DFT results

Compound; Case; Functional; Remark; Bader effective charge of carbon in the ground state [e]; Final-state partial charge on C from Bader analysis, including the charge of the core hole [e]; Adsorbate Bader electron gain in the core-hole state (overstates charge transfer)
amorphous SiO2 after drying, with 1.4 free OH/nm² and exposed, strained Si centers; "C atom (in C2H5; bonded to 2 H and C, and to Si of the surface) of reacted GaEt3 (split into C4H10Ga (on O) and C2H5 (on Si)), adsorbed at an areal density of 0.69/nm²"; r²SCAN on r²SCAN+rVV10 geometries; "one small patch, and a learned potential made the glass; the surface is metastable, as it has a lower form; other products may be lower"; -0.77; -1.39; 0.19